Computed values

At the optPBE-vdW level, Mn2Ge (#194) (ε_biax = +2.25% in the (0001) plane, all other strains zero) shows a density of states within about 0.2 eV of the Fermi level of 0.951 states/eV per atom, a spin polarisation near the Fermi level of -13.71 % and a largest spin moment on one atom of 2.353 μB.
According to r²SCAN, NbInO4 (#13) (+0.5% [010] uniaxial strain) has a longest distance from Nb to its first shell of neighbours of 2.158 Å and a mean transverse strain of -0.154 %.
At the MS1 level, Mo3Co2Cu3 (R32) (on the lattice of Mo3Rh2Cu3) shows a density of states within about 0.2 eV of the Fermi level of 0.664 states/eV per atom, a spin polarisation near the Fermi level of -15.39 % and a largest spin moment on one atom of 1.475 μB.
According to r2SCANh, Zn2CdMg2Se5 (#119) (+1.2% [100] uniaxial strain) has a theoretical band gap of 2.6 eV.
According to vdW-DF2, Mn2VSi (#123) (under biaxial strain of +1.5% in the (001) plane) has an orbital moment of the most magnetic element of 0.013 μB, an energy relative to the unstrained cell of 5.786 meV/atom and a mean in-plane stress, positive in tension of 5.301 GPa.
According to r²SCAN, WMo2V8Hf (#156) has a lattice constant a of 5.008 Å, a lattice constant c of 8.074 Å, a density of 9.105 g/cm³, a mean distance to the nearest neighbour of 2.605 Å, a shortest distance from V to its first shell of neighbours of 2.450 Å and a longest distance from V to its first shell of neighbours of 2.952 Å.
According to vdW-DF, ZrNi2Si2 (I4/mmm) (+2% biaxial strain in the (001) plane, other dimensions held) has a density of states within about 0.2 eV of the Fermi level of 0.568 states/eV per atom.
According to HSE, Zn2Cd3MgTe6 (#8) has an energy of formation of -0.7 eV/atom.
At the PET-OMat-S (machine-learned potential) level, NiPtRu4 (#156) shows an elastic constant C44 of 95.47 GPa, a Poisson's ratio (Hill average) of 0.305, a longitudinal speed of sound in a polycrystal of 5.664 km/s, a transverse speed of sound in a polycrystal of 3.002 km/s and an elastic Debye temperature of 417.5 K.
According to MACE-MPA-0 (machine-learned potential), Ba2InSnAs (P21/m) has a lowest optical phonon at the zone centre (negative if imaginary) of 45.77 cm⁻¹.
At the HSE03 level, AlGaPd2Co2Re2 (#115) shows a density of states within about 0.2 eV of the Fermi level of 0.478 states/eV per atom, a spin polarisation near the Fermi level of 7.00 % and a largest spin moment on one atom of 1.907 μB.
According to r²SCAN, Pb4N2HCl (#166) has a theoretical band gap of 0.0 eV.
According to r2SCAN+D3(BJ), C10H16O5 (#1) (at 0.5 GPa) (remark: without LO-TO splitting) has a top optical phonon of 3497 cm-1.
According to r²SCAN, Ga2NiCo4Ir (#166) has a density of 10.83 g/cm³, a mean distance to the nearest neighbour of 2.452 Å, a lattice constant a of 4.077 Å, a lattice constant c of 20.00 Å and a mean distance from the Ir site to its 8 nearest neighbours of 2.517 Å.
At the GGA-PBEsol level, PtRhMnMg (#216) shows a bulk modulus of 161 GPa.
At the GGA-PBEsol level, ZrPbIn2O6 (#146) shows an onset of strong absorption (10 per μm) of 2.839 eV, a reflectance at 589 nm of 19.60 %, a refractive index at 589 nm of 2.589, an extinction coefficient at 589 nm of 0.000, a refractive index at 193 nm of 1.703 and an extinction coefficient at 193 nm of 1.523.